Calculated properties

formation of Ru(acac)2* + acac* from Ru(acac)3* on Ru(10-15), acac: acetylacetonate by harmonic transition-state theory on optB88-vdW//rev-vdW-DF2 (remark: the same calculation in rev-vdW-DF2 missed its lab check on barriers; the barrier may be too low, as DFT didn't follow the whole path; the barrier may be far too high, as the path may not begin at the reactant's lowest pose) -> base-10 logarithm of the forward reaction rate constant in s⁻¹ at 200 °C 5.5, base-10 logarithm of the forward reaction rate constant in s⁻¹ at 300 °C 6.7, base-10 logarithm of the forward reaction rate constant in s⁻¹ at 400 °C 7.6, log10 of the reverse rate constant in s⁻¹ at 300 °C, per site at unit coverages -7.1, log10 of the reactive uptake coefficient per gas-surface collision at T = 300 °C 0.0